First-principles data

Formula, Symmetry, Case, Functional, Remark, Result
Co (cobalt), P6₃/mmc, "substitutional Zn solute on the Co site at the core of a basal-slip ⟨a⟩ edge dislocation, dislocation with 1/3⟨11-20⟩ Burgers vector on the (0001) slip plane, line parallel to ⟨1-100⟩, supercell length 8.7 Å per defect along the line", RPBE, -, "nearest-neighbor distance of Zn at the dislocation core 2.48 Å; Löwdin Q(Zn), core site 0.88 e; Hirshfeld magnetic moment of Zn at the dislocation core 0.08 μB; separation between the most favourable binding site and the centre of the dislocation core 3.1 Å; ΔV/V (Voronoi) of its most favorable site in the clean core 6.3 %"
aqueous species In(C₃H₆NO₃)(H₂O)₄²⁺, -, "octahedral, singlet, ligand bound by 1 amine N and 1 carboxyl O, protonated at alcohol O; ligand, in any protonation state: L-serinate", ωB97M-V/SMD//B3LYP-D4 with no outer waters, -, In–ligand Wiberg bond order (carboxyl O donor) 0.39; In–ligand Wiberg bond order (amine N donor) 0.38; lowest In–OH2 Wiberg bond index 0.30; maximum In–OH₂ Wiberg bond index 0.32
C, Fd-3m, "intrinsic stacking fault on (111), under 2% tensile biaxial strain in the plane", LDA on r2SCAN geometries, not checked against measurements, fault energy per unit area 385 mJ/m²
gas-phase dissociative electron attachment e⁻ + Sc(MeCp)2 → Sc(MeCp) + MeCp⁻, -, -, PBE0-D3(BJ)//ωB97X-D3(BJ), not checked against measurements, thermodynamic energy threshold E_thr at 0 K 2.78 eV
P on Si's site near the interface of SiO2 on Si(001), -, 3.7 Å into the Si from interface 1, DFT-r2SCAN, one site in one model; shallow levels aren't counted, single stable charge state over the full range of EF in the Si gap 1 e
two CsCl-type RuAl(110) crystals separated by 7 atomic planes of rock-salt TaN(111) with N termination, -, "stack listed bottom to top, 8:12:8 surface unit cells, maximum strain 3%, twist between close-packed rows of successive crystals 7° then 7°", RPBE, the same calculation in r2SCAN missed its lab check; an idealized interface; a layer is distorted or partly rebuilt, W_adh of the upper RuAl on TaN 1.04 J/m²
clean Si(001)-2×1, -, "reaction C (second layer) + Si (top layer) → C (top layer) + Si (second layer) (direct exchange between the top two layers; the two bonded atoms swap places directly, with no adatom or vacancy to help), 2.36 nm² cell", r2SCAN+rVV10, a bare dimer is flat rather than buckled in some state; a structure isn't fully relaxed; its electronic state is in doubt, zero-point correction to the activation barrier (from an intermediate) -0.02 eV
β-Si₃N₄(0001) with 6.0 NH₂/nm² and 6.0 NH/nm², -, "band of the C-H stretch of CH3 bonded to N (the higher in wavenumber of 2 such; 2 modes per cell) at the reacting site after the step N-H* + SiMe2(NMe2)2 → N-SiMe2(NMe2)* + HNMe2, 1.5 nm² surface cell", DFT-PBEsol, such values missed their lab check in r2SCAN+rVV10; the product may have lower forms, intensity-weighted mean harmonic frequency 2914 1/cm
bare (0001)-oriented Ru, -, "band of the N-H stretch of NH bonded to N and two Ru (one mode per cell) at the reacting site after the step N2H4 → NHNH2* + H* (N2H4 dissociates at a bond to H), 1.0 nm² surface cell", DFT-PBEsol, such values missed their lab check in r2SCAN+rVV10; the product may have lower forms, ν̃_harm 3326 1/cm
"bare NiSi(010), in the setting Pnma, whose b is the shortest axis", -, "Br atom (bonded to Si of the surface) of reacted SiBr4 (split into Br3Si (on Ni and Si) and Br (on Si)), coverage 0.89 per nm²", PBEsol ΔSCF on r2SCAN+rVV10 geometries, "its lab check passed, but had no case like this; the thin slab distorts; the surface is metastable, as it has a lower form; other products may be lower", Br 3d5/2 XPS peak position on a Fermi-referenced binding-energy scale calibrated with one measured line 68.85 eV
amorphous In-Ga-Zn oxide (In:Ga:Zn = 2:2:1), -, "In atom (bonded to 6 O at 2.06 to 2.45 Å) (the lower in coupling of 2 such), defect-free, quenched sample 6", r2SCAN with semicore states, "such values missed their lab check, which had only other elements; a learned potential made the glass", C_Q(¹¹⁵In) -208 MHz
gas-phase dissociative electron attachment e⁻ + AlH(iPr) → AlH⁻ + iPr, -, -, r2SCAN-D4//ωB97X-D3(BJ), not checked against measurements, thermodynamic energy threshold E_thr at 0 K 1.18 eV
pristine surface of amorphous InGaZnO₄, -, "surface Zn atom (bonded to 3 O, and to Cl of the adsorbate; 1.7 Å below the adsorbate-free surface's top heavy atom) beside intact adsorbed AlCl3, θ = 0.86 nm⁻²", r2SCAN ΔSCF on r2SCAN+rVV10 geometries, "its lab check passed, but had no case like this; one small patch, and a learned potential made the glass; its calibration, in a metal, may not carry over", "Zn 2p3/2 binding energy (referenced to the vacuum level of the adsorbate-free surface, calibrated to one measured line) 1027.69 eV"
H-covered 2×2 GaN(0001) with adsorbed N adatoms, -, "neutral Mg atom on Ga's site, 1.05 nm² supercell", rev-vdW-DF2//r2SCAN+rVV10, r2SCAN+rVV10 missed its lab check; the polar slab has an unscreened field, "E_seg (atomic layer 5 → 3, negative if favorable) -0.52 eV"
gas-phase dissociative ionization e⁻ + NEtMe2 → NMe2 + C2H5⁺ + 2 e⁻, -, parent molecule: ethyldimethylamine, PBE0-D3(BJ)//ωB97X-D3(BJ), -, thermodynamic energy threshold E_thr at 0 K 11.27 eV
gas-phase silyl group transfer between Al(CH₃)₃ and Si₂H₆ producing Al(SiH₃)(CH₃)₂ and SiH₃CH₃, -, -, r2SCAN-D4//ωB97X-D3(BJ), not checked against measurements, enthalpy change from reactants to products at 298 K 1.8 kJ/mol
P solute at the Σ5(310)[001] STGB in fcc Ir, -, A = 0.94 nm² per solute, RPBE, the same calculation in r2SCAN missed its lab check, "impurity segregation energy from substitutional solution in bulk iridium, energetically most favourable site (negative if bound) -2.15 eV"
Si₂ON₂ (disilicon dinitride oxide), Cmc2₁, "Se atom occupying a N lattice site, chemical potentials referenced to the elemental phases", DFT-HSE06, not checked against measurements, E_form (EF at midgap) 4.91 eV; equilibrium charge state for a mid-gap Fermi level 1 e; formation energy at the VBM for charge state +1 1.62 eV; formation energy at the VBM for charge state -1 10.09 eV; formation energy at the VBM for charge state -3 21.61 eV
180° domain wall on the (101̄0) plane in wurtzite Al₀.₉₂₆Ca₀.₀₃₇Si₀.₀₃₇N, -, "zigzag inversion domain boundary (IDB*), single random configuration of 216 sites", r2SCAN+rVV10, -, average aluminum bond length within a domain 1.894 Å; average calcium bond length within a domain 2.208 Å; average silicon bond length within a domain 1.780 Å; average bond length of Al at the domain wall 1.889 Å; average bond length of Ca at the domain wall 2.221 Å; average bond length of Si at the domain wall 1.774 Å
Nb (niobium metal), Im3̄m, "interstitial N diffusion, highest-energy TS for 3D migration, N neighbors: 4 Nb", DFT-r2SCAN, "rough, from a coarse k-mesh", V_rel 9.8 Å3
substitutional Zr impurity at a lattice site 2.2 Å beneath the (111) surface of Rh, -, -, RPBE on rescaled rev-vdW-DF2 geometries, the same calculation in rev-vdW-DF2 missed its lab check on pure metals, substitutional energy of Zr at the Rh site (μ_Zr and μ_Rh from the pure solids) -2.65 eV; segregation energy E_seg with respect to the same type of site at a depth of 4.3 Å (negative if this site is favoured) -0.56 eV
non-crystalline SiO₂ with 4.1 surface OH groups per square nanometer, -, "reaction O-[C6H15Si]* + MoO2Cl2 → O-MoOCl2(O[C6H15Si])* at a full inhibitor layer of butyl(dimethylamino)dimethylsilane (bound by SiMe2(nBu)(NMe2) + H* → SiC6H15* + C2H7N; 2.1 per nm²), less one molecule per cell,, 1.45 nm² surface unit cell, gas-phase pressure of 10 Pa", transition-state theory on r2SCAN+rVV10, not checked against measurements; an unconfirmed saddle; one patch of a glass that a learned potential made; the slab has a lower form; with estimated vibrations, "lg(A/s⁻¹) for the forward reaction of the adsorbed reactant, T = 400 °C 11.8; log10(k/s⁻¹) from the adsorbed state at 400 °C 1.0"
non-crystalline TiO₂ with 4.1 surface OH groups per square nanometer, -, "reaction [C2H5O]* + Ru(EtCp)2 → EtCp* + [C2H5O]Ru(EtCp) (Ru(EtCp)2 = bis(ethylcyclopentadienyl)ruthenium) at a full inhibitor layer of ethanol (bound by EtOH + OH* → C2H5O* + H2O; 4.1 per nm²), 1.46 nm² surface unit cell, gas-phase pressure of 10 Pa", transition-state theory on r2SCAN+rVV10, not checked against measurements; no saddle was found; one patch of a glass that a learned potential made; the products lie above the transition state; with estimated vibrations, "lg(r_net / s⁻¹) per site, competing pathways excluded, T = 150 °C -26.9; lg(r_net / s⁻¹) per site, competing pathways excluded, T = 250 °C -21.1; lg(r_net / s⁻¹) per site, competing pathways excluded, T = 350 °C -17.2"
monoclinic zirconium dioxide, P2₁/c, Ga atom occupying a Zr lattice site, r2SCAN with HSE06 band edges, the host's gap may be too narrow; the carriers probably lie mostly on the host's atoms; this method missed its lab check, transition level (+/-) above Ev 1.02 eV; transition level (+/-) below Ec 4.18 eV